DFT results

one Mg atom on free-standing nanoporous graphene with a H-terminated one-ring pore (6 C atoms removed, 6 rim atoms each bonded to one H) by rev-vdW-DF2 on r2SCAN+rVV10 geometries (remark: not checked against measurements) => trans-sheet penetration energy barrier measured from the as-landed position 2.26 eV
one Sb atom on free-standing graphene with a four-atom hole (one C and its three neighbours) by r2SCAN+rVV10 (remark: not checked against measurements; leaving the opening costs more) => trans-sheet penetration energy barrier measured from the as-landed position 1.89 eV
one Co atom on defect-free freestanding single-layer InSe by HSE06+rVV10 on r2SCAN+rVV10 geometries (remark: not checked against measurements; a trap on the path costs more to leave) => trans-sheet penetration energy barrier measured from the as-landed position 0.54 eV
one tantalum atom on an unsupported 1T-PtS2 monolayer with two sulfur vacancies, one on each side, at the closest possible distance by rev-vdW-DF2 on r2SCAN+rVV10 geometries (remark: not checked against measurements; may not be converged; the empty opening is metastable; a trap on the path costs more to leave) => trans-sheet penetration energy barrier measured from the as-landed position 0.25 eV
1H-WSe2 monolayer, free-standing, with two side-by-side Se vacancies in the upper Se plane and one Ru atom by r2SCAN+rVV10 (remark: not checked against measurements) => activation energy for passing through the sheet from above, starting from the landing site 3.93 eV, energy barrier for penetration through the sheet from below, measured from the landing site 0.99 eV
one Cu atom on a free-standing trigonal-prismatic (1H) MoSe2 monolayer lacking one Se atom in the upper face and the Se atom directly beneath it by rev-vdW-DF2 on r2SCAN+rVV10 geometries (remark: not checked against measurements) => trans-sheet penetration energy barrier measured from the as-landed position 2.07 eV
lone chromium adatom on suspended monolayer 1H-WS2 with one oxygen dopant replacing an S atom of the upper face by rev-vdW-DF2 on r2SCAN+rVV10 geometries (remark: not checked against measurements; the path crosses beside the opening; assumes that the spin changes freely) => activation energy for passing through the sheet from above, starting from the landing site 2.73 eV, energy barrier for penetration through the sheet from below, measured from the landing site 2.65 eV
one Nb atom on free-standing nanoporous graphene with a H-terminated one-ring pore (6 C atoms removed, 6 rim atoms each bonded to one H) by rev-vdW-DF2 on r2SCAN+rVV10 geometries (remark: not checked against measurements; the highest hop lies on one face, not in the crossing; assumes that the spin changes freely) => trans-sheet penetration energy barrier measured from the as-landed position 0.97 eV
one tin atom on an unsupported 1H-MoSe2 monolayer with two neighbouring columns of selenium removed by RPBE on r2SCAN+rVV10 geometries (remark: not checked against measurements; leaving the opening costs more) => trans-sheet penetration energy barrier measured from the as-landed position 1.53 eV
one Rh atom on free-standing monolayer 1H-MoS2 with Re in place of one Mo by r2SCAN+rVV10 (remark: not checked against measurements) => trans-sheet penetration energy barrier measured from the as-landed position 4.22 eV
one Ti atom adsorbed on 2% biaxially tensile-strained free-standing monolayer h-BN with a single B vacancy by r2SCAN+rVV10 (remark: not checked against measurements; leaving the opening costs more) => trans-sheet penetration energy barrier measured from the as-landed position 1.04 eV
Cr adatom on free-standing graphene with a hexavacancy (one six-membered ring missing) whose 6 rim atoms are replaced by N by r2SCAN+rVV10 (remark: not checked against measurements; the atom falls into the opening, which then holds it; leaving the opening costs more) => trans-sheet penetration energy barrier measured from the as-landed position 0.00 eV
one tungsten atom on an unsupported 1H-MoSe2 monolayer with two neighbouring columns of selenium removed by r2SCAN+rVV10 (remark: not checked against measurements; a trap on the path costs more to leave; leaving the opening costs more) => trans-sheet penetration energy barrier measured from the as-landed position 0.79 eV
one Ga atom on free-standing graphene with a 21.8° tilt boundary of pentagons and heptagons by rev-vdW-DF2 on r2SCAN+rVV10 geometries (remark: not checked against measurements) => trans-sheet penetration energy barrier measured from the as-landed position 7.28 eV
one Li atom on defect-free freestanding single-layer 1H-MoS2 by r2SCAN+rVV10 (remark: not checked against measurements) => trans-sheet penetration energy barrier measured from the as-landed position 4.26 eV
one Sc atom on free-standing monolayer 1H-WS2 with one S vacancy in the upper face by rev-vdW-DF2 on r2SCAN+rVV10 geometries (remark: not checked against measurements) => activation energy for passing through the sheet from above, starting from the landing site 6.35 eV, energy barrier for penetration through the sheet from below, measured from the landing site 4.03 eV
lone Pd atom on free-standing graphene with a single C vacancy, strained by +6% biaxially by rev-vdW-DF2 on r2SCAN+rVV10 geometries (remark: not checked against measurements; leaving the opening costs more) => trans-sheet penetration energy barrier measured from the as-landed position 1.23 eV
one Li atom on defect-free freestanding single-layer 1H-WSe2 by rev-vdW-DF2 on r2SCAN+rVV10 geometries (remark: not checked against measurements) => trans-sheet penetration energy barrier measured from the as-landed position 3.02 eV
one Li atom on free-standing monolayer h-BN with a 21.8° tilt boundary of pentagons and heptagons, with N-N bonds by r2SCAN+rVV10 (remark: not checked against measurements; from below, a trap on the path costs more to leave) => activation energy for passing through the sheet from above, starting from the landing site 1.39 eV, energy barrier for penetration through the sheet from below, measured from the landing site 1.44 eV
one Mo atom on free-standing monolayer 1H-MoS2 with Nb in place of one Mo by HSE06+rVV10 on r2SCAN+rVV10 geometries (remark: not checked against measurements; a trap on the path costs more to leave; assumes that the spin changes freely) => trans-sheet penetration energy barrier measured from the as-landed position 3.01 eV
single Co atom on suspended pristine graphene, 2% biaxial tension applied by rev-vdW-DF2 on r2SCAN+rVV10 geometries (remark: not checked against measurements; assumes that the spin changes freely) => trans-sheet penetration energy barrier measured from the as-landed position 6.38 eV
one Cu atom on free-standing pristine monolayer h-BN, at 6% biaxial tension by RPBE on r2SCAN+rVV10 geometries (remark: not checked against measurements) => trans-sheet penetration energy barrier measured from the as-landed position 4.38 eV
one Cu atom on a free-standing trigonal-prismatic (1H) WSe2 monolayer lacking one Se atom in the upper face and the Se atom directly beneath it by RPBE on r2SCAN+rVV10 geometries (remark: not checked against measurements) => trans-sheet penetration energy barrier measured from the as-landed position 2.75 eV
single Ag atom on freestanding graphene with a divacancy reconstructed into three pentagons and three heptagons by rev-vdW-DF2 on r2SCAN+rVV10 geometries (remark: not checked against measurements) => trans-sheet penetration energy barrier measured from the as-landed position 5.92 eV
one Pb atom on free-standing graphene with a trivacancy by RPBE on r2SCAN+rVV10 geometries (remark: not checked against measurements; leaving the opening costs more) => trans-sheet penetration energy barrier measured from the as-landed position 2.35 eV
one tin atom on free-standing monolayer 1H-MoS2 with a vacancy of one molybdenum and all its six sulfur neighbours by r2SCAN+rVV10 (remark: not checked against measurements; the empty opening is metastable; the atom falls into the opening, which then holds it; leaving the opening costs more) => trans-sheet penetration energy barrier measured from the as-landed position 0.00 eV
one Cr atom on defect-free freestanding single-layer 1H-MoS2 by r2SCAN+rVV10 (remark: not checked against measurements; assumes that the spin changes freely) => trans-sheet penetration energy barrier measured from the as-landed position 3.08 eV
Ir adatom (single atom) on defect-free freestanding graphene by r2SCAN+rVV10 (remark: not checked against measurements) => trans-sheet penetration energy barrier measured from the as-landed position 6.99 eV
one nickel atom on an unsupported 1H-MoSe2 monolayer with two neighbouring columns of selenium removed by HSE06+rVV10 on r2SCAN+rVV10 geometries (remark: not checked against measurements; leaving the opening costs more) => trans-sheet penetration energy barrier measured from the as-landed position 0.48 eV
one Ni adatom on free-standing monolayer 1T-PtSe2 with one Pt vacancy by RPBE on r2SCAN+rVV10 geometries (remark: not checked against measurements; a trap on the path costs more to leave; from below, a trap on the path costs more to leave) => activation energy for passing through the sheet from above, starting from the landing site 0.80 eV, energy barrier for penetration through the sheet from below, measured from the landing site 0.81 eV
one Cu atom on free-standing monolayer 1T-HfS2 with one S vacancy in the upper face by RPBE on r2SCAN+rVV10 geometries (remark: not checked against measurements) => activation energy for passing through the sheet from above, starting from the landing site 1.88 eV, energy barrier for penetration through the sheet from below, measured from the landing site 0.89 eV
one Ru atom on free-standing monolayer 1H-MoS2 with O in place of one S of the upper face by r2SCAN+rVV10 (remark: not checked against measurements; assumes that the spin changes freely) => activation energy for passing through the sheet from above, starting from the landing site 2.82 eV, energy barrier for penetration through the sheet from below, measured from the landing site 3.17 eV